First-principles data

With MACE-MPA-0 (machine-learned potential), we obtain for Fe9PtPd2 (P4/mmm) a bulk modulus of 148 GPa.

Calculations on CdSnAs2 (R-3m) with PBEsol yield a bulk modulus of 73 GPa.

Calculations on Hf3ZrTiN5 (Imm2) with SevenNet-l3i5 (machine-learned potential) yield a bulk modulus of 257 GPa.

With MACE-MPA-0 (machine-learned potential), we obtain for Cs2AuBiI6 (P4/mmm) a bulk modulus of 15 GPa.